Computed values

Q: What does rev-vdW-DF2//r2SCAN+rVV10 give for the reaction Si-H* + MoOCl4 → Si-(MoOCl4·H)* on 4H-SiC(0001) surface with each outermost Si atom capped by a single H (in-plane cell area 0.98 nm²) (remark: r2SCAN+rVV10 missed its lab check on barriers; an electron probably moves on adsorption; on the hexagonally stacked one of this polytype's two terraces)?
A: The transition-state energy relative to the adsorbed state is 1.55 eV.

Task: estimate the r2SCAN+rVV10 result for the reaction SiH2Cl2 → SiH2Cl* + Cl* on bare Si0.5Ge0.5(100), with buckled dimers (p(2×2)) (1.22 nm² cell) (remark: this method missed its lab check on barriers; a lower path may exist; a lower, reacted state exists; one random arrangement of the alloy).
Answer: transition-state energy relative to the adsorbed state 0.16 eV

Q: What does HSE06-D3(BJ)//r2SCAN+rVV10 give for the etch step *HfBr + HBr(g) → *HfBr-Br + H (on 1 O) (HBr splitting its H-Br bond; once the site has reacted with 1 HBr) on bare monoclinic HfO2(-111) (1.31 nm² cell) (remark: not checked against measurements; the saddle may be that of another motion)?
A: The E_act relative to an intermediate state is 0.37 eV and the energy of the transition state relative to the isolated reactants is -0.46 eV.

Q: What does rev-vdW-DF2//r2SCAN+rVV10 give for the reaction RuO4 → RuO3* + O* on Ru(0001) with O adatoms occupying 25% of the hcp hollow sites in a (2×2) array (in-plane cell area 1.01 nm²) (remark: r2SCAN+rVV10 missed its lab check on barriers; a lower, reacted state exists; its electronic state is in doubt)?
A: The transition-state energy relative to the adsorbed state is 0.30 eV.